compound, space group, system, method, remark, result, measured
Hg2SeTe, P3m1, -, PBEsol, -, average volume per atom 31.7 Å3/atom, -
3R-MoS2, R3m, "sheet, 3 layers", HSE06@PBE, doubtful, CBM depth below vacuum 3.83 eV, MoS2 (P63/mmc): electron affinity 4 eV